First-principles data

CrHo$_2$S$_4$ (Pca2$_1$) by r²SCAN → volume per atom 21.0 Å3/atom
Cu$_2$Pd$_6$V (C2/m) by r²SCAN → maximum sphere-projected spin moment 1.32 μB
C$_8$H$_7$ClO$_2$Ru (P2$_1$/c) by r2SCAN+rVV10 → electron occupation of the 4d subshell per ruthenium atom 6.8, band center ε_4d − E$_{VBM}$ of occupied Ru states -2.52 eV, electron occupation of the 1s subshell per hydrogen atom 0.6, band center ε_1s − E$_{VBM}$ of occupied H states -5.74 eV, electron occupation of the 2p subshell per carbon atom 2.7, band center ε_2p − E$_{VBM}$ of occupied C states -5.14 eV
HoLa$_2$Se$_6$Tl$_3$ (C2/m) by r2SCAN+rVV10 → energy separation between the two highest valence bands 0.99 eV
SrLaMnRuO6 (Pc) by r2SCAN+U shifted to the HSE06 gap → 589 nm refractive index for polarization 46° off the c-axis 1.87, refractive index n$_b$ at 589 nm 1.96, principal refractive index at 589 nm (11° from a) 1.98
NiSbSe$_4$ (P2/m) by r2SCAN+rVV10 → partial DOS of Ni 3d states at E$_F$ per eV and Ni atom 0.49, partial DOS of Sb 5s states at E$_F$ per eV and Sb atom 0.13, partial DOS of Sb 5p states at E$_F$ per eV and Sb atom 0.044, partial DOS of Se 4p states at E$_F$ per eV and Se atom 0.30
Hf2MnCu (P4/mmm) by r²SCAN → volume per atom 17.3 Å3/atom
Cl$_4$F$_2$Rb$_2$V (C2/m) by r2SCAN+U+rVV10 → mean Bader effective charge Q$_B$ of Rb 0.88 e, mean Bader effective charge Q$_B$ of V 2.14 e, mean Bader effective charge Q$_B$ of Cl -0.65 e, mean Bader effective charge Q$_B$ of F -0.65 e
Cu$_4$S$_4$Sn (Pnma) by r²SCAN → occupied S 3p band center relative to the Fermi level -4.62 eV
YAg(SeO4)2 (R-3) by r²SCAN → V$_{zz}$ at the Ag nucleus 0.089 ×10²¹ V/m², Ag quadrupolar asymmetry parameter η$_Q$ 0.00, V$_{zz}$ at the Y nucleus -2.88 ×10²¹ V/m², Y quadrupolar asymmetry parameter η$_Q$ 0.00, V$_{zz}$ at the Se nucleus -6.54 ×10²¹ V/m², Se quadrupolar asymmetry parameter η$_Q$ 0.00
Ag$_4$Li$_3$Zn$_2$ (P$\bar{3}$m1) by r²SCAN → V$_{zz}$ at the Zn nucleus 1.24 ×10²¹ V/m², Zn quadrupolar asymmetry parameter η$_Q$ 0.00, magnitude of the Zn quadrupole coupling constant 3.66 MHz, highest NQR transition frequency for Zn 1.10 MHz
cubic AsCa$_3$N by r²SCAN → Pugh's ratio B/G 1.17, longitudinal sound velocity 6.60 km s⁻¹, transverse elastic wave velocity v$_t$ 4.18 km s⁻¹, Debye velocity 4.60 km s⁻¹, Debye temperature (Θ$_D$) 494 K, theoretical minimum κ$_L$ 1.1 W/m-K
Al$_2$C$_2$La (P$\bar{3}$m1) by r²SCAN → electron occupation of the 5d subshell per lanthanum atom 2.1, electron occupation of the 4f subshell per lanthanum atom 0.2, occupied La 4f band center relative to the Fermi level -2.25 eV, electron occupation of the 3p subshell per aluminum atom 1.5, electron occupation of the 2p subshell per carbon atom 3.7, occupied C 2p band center relative to the Fermi level -3.32 eV
Gd$_{11}$O$_{24}$Y$_5$ (C2) by r²SCAN → magnetic moment 0.17 μ_B/atom
Au$_2$Na$_2$SSe (Amm2) by r2SCAN shifted to the HSE06 gap → refractive index at 589 nm for light polarized along a 2.77, refractive index n$_b$ at 589 nm 2.23, refractive index n$_c$ at 589 nm 2.48
FeNi2Rh (I-4m2) by r²SCAN → unscreened Drude ħω_p 5.35 eV, Q$_{LSP}$ (−ε′/ε″) at 633 nm 0.17, solar absorptance α$_s$ (opaque) 34 %, VLT (10 nm film) 13 %, width of the hyperbolic region 0.00 eV, average interband ε₂ between 800 and 2500 nm 38
Y2MnIr3Si4 (P-4m2) by r²SCAN → partial DOS of Y 4d states at E$_F$ per eV and Y atom 0.66, partial DOS of Mn 3d states at E$_F$ per eV and Mn atom 0.61, partial DOS of Ir 5d states at E$_F$ per eV and Ir atom 0.44, partial DOS of Si 3p states at E$_F$ per eV and Si atom 0.33
AlB$_2$Mg$_2$Ni$_5$ (P4/mbm) by r²SCAN → partial DOS of Ni 3d states at E$_F$ per eV and Ni atom 0.61, partial DOS of Al 3p states at E$_F$ per eV and Al atom 0.29, partial DOS of B 2p states at E$_F$ per eV and B atom 0.42
Ba$_2$Ga$_5$Zn$_3$ (Ibam) by r²SCAN → interband part of Im ε(ω) at a photon energy of 3 eV 16, interband part of Im ε(ω) at a photon energy of 5 eV 5.5
Cu$_3$K$_2$O$_{12}$Se$_4$ (P$\bar{1}$) by r²SCAN → elastic stiffness C45 0.4 GPa, elastic stiffness C46 -0.9 GPa, elastic stiffness C56 -3.0 GPa
Al$_3$Au$_2$CuZr$_3$ (P$\bar{6}$2m) by r²SCAN → interband part of Im ε(ω) at a photon energy of 3 eV 12, interband part of Im ε(ω) at a photon energy of 5 eV 11
Au$_9$BaBi$_2$ (R$\bar{3}$m) by r²SCAN → position of the reflectivity dip 460 nm, reflectivity at the dip wavelength 51 %
N$_2$ScY (R$\bar{3}$m) by r²SCAN → DOS effective mass m$_d$* of the conduction band 0.69 m₀, conduction-band effective DOS at 300 K 1.4e+19 cm^-3, energy difference between the first and second conduction bands 4.41 eV, hole effective mass 0.52 m₀, valence-band density-of-states effective mass 0.65 m₀, 300 K effective density of valence-band states N$_V$ 1.3e+19 cm^-3
BrClH$_2$O$_2$Pb$_2$ (Cm) by r2SCAN shifted to the HSE06 gap+SOC → refractive index along c* at a wavelength of 589 nm 2.12, refractive index n$_b$ at 589 nm 2.24, refractive index at 589 nm for light polarized along a 2.41
rhodium triphosphide (Im$\bar{3}$) by r²SCAN → electron occupation of the 4d subshell per rhodium atom 8.1, occupied Rh 4d band center relative to the Fermi level -4.44 eV, electron occupation of the 3p subshell per phosphorus atom 3.4, occupied P 3p band center relative to the Fermi level -5.17 eV
Ir$_2$PtSc$_4$Zn (R$\bar{3}$m) by r²SCAN → interband part of Im ε(ω) at a photon energy of 3 eV 7.1, interband part of Im ε(ω) at a photon energy of 5 eV 15
LiYSc4S8 (R3m) by r2SCAN shifted to the HSE06 gap → E$_{onset}$ (direct absorption, α = 1/μm) 3.30 eV, calculated absorption edge offset above E$_g$ 0.49 eV, E$_{onset}$ (direct absorption, α = 10/μm) 3.51 eV, absorption coefficient at 589 nm from direct transitions 0.00 per μm, ideal solar cell efficiency for a 0.5 μm thick absorber with direct absorption only 2.7 %
Ba5Sb2AsO (Cmc21) by HSE → calculated E$_{gap}$ 0.57 eV
CeLi$_2$PuS$_4$ (P2/m) by HSE → calculated direct band gap 2.02 eV
AuGaRh$_2$ (P4/mmm) by r²SCAN → V$_{zz}$ at the Rh nucleus 1.14 ×10²¹ V/m², Rh quadrupolar asymmetry parameter η$_Q$ 0.00, V$_{zz}$ at the Ga nucleus -1.14 ×10²¹ V/m², Ga quadrupolar asymmetry parameter η$_Q$ 0.00, magnitude of the Ga quadrupole coupling constant 4.71 MHz, highest NQR transition frequency for Ga 2.35 MHz
Cr2Ti3V(PO4)6 (P1) by r2SCAN+U → energy separation to the next valence band of the same spin 0.87 eV, depth of the opposite-spin valence-band top below the VBM 0.11 eV
Pd$_8$Zn$_2$Zr (C2/m) by r²SCAN → ω$_p$ 3.18 eV, RMS Fermi velocity 3.21 ×10⁵ m/s, ρ·λ 19.1 ×10⁻¹⁶ Ω m², ω$_p$,min 2.70 eV, highest plasma frequency ω$_p$ in any direction 3.76 eV, resistivity scaling figure of merit ρλ for the best axis 15.9 ×10⁻¹⁶ Ω m²